Calculated properties

Bi₂CuO₇S (C2/c, no. 15) was studied in r²SCAN, where its m_e* along b equals 1.5 m_e.

MnReF6 (R-3) was studied in r2SCAN+U, where its effective mass of conduction electrons within the a–b plane equals 10 m_e and its electron effective mass along [001] equals 28 m_e.

HgAg₂I₃Br (Cm, no. 8) was studied in r2SCAN+rVV10, where its m_e* along b equals 0.21 m_e, its electron effective mass along an axis tilted 13 degrees from [10−1] equals 0.28 m_e and its electron effective mass along an axis tilted 7 degrees from [101] equals 0.39 m_e.

CuMgMn4O8 (P1) was studied in r2SCAN+U, where its electron effective mass along an axis tilted 24 degrees from [111] equals 0.67 m_e, its electron effective mass along an axis tilted 15 degrees from [1−1−1] equals 0.83 m_e and its electron effective mass at 5° from the b axis equals 1.4 m_e.